{"formula": "Ag8Bi7F32Mo", "sg": "C2/m", "xc": "r²SCAN0", "calculated E_gap [eV]": 3.7}
{"formula": "GaHo2Rh3", "sg": "P-3m1", "xc": "r2SCAN", "remark": "4f levels left out", "calculated E_gap [eV]": 0.0}
{"formula": "Ba3Mo2O9", "sg": "R-3c", "xc": "DD-r²SCANH with spin-orbit coupling", "calculated E_gap [eV]": 5.4}
{"formula": "Bi2Cl3Cs3I6", "sg": "P-3m1", "xc": "HSE06", "calculated E_gap [eV]": 2.6, "lab value": "optical gap = 2.07 eV"}
{"formula": "Bi2Au4O5", "sg": "Pnna", "xc": "B3LYP", "calculated E_gap [eV]": 2.4}
{"formula": "Ga3AsTe3", "sg": "Cm", "xc": "HSE06", "calculated E_gap [eV]": 0.4}
{"formula": "INTh", "sg": "P4/nmm", "xc": "HSE06", "calculated E_gap [eV]": 3.8}
{"formula": "AgGeInSe4", "sg": "I-4", "xc": "HSE06", "calculated E_gap [eV]": 1.9, "lab value": "AgGeInSe4 (tetragonal): band gap = 1.58 eV"}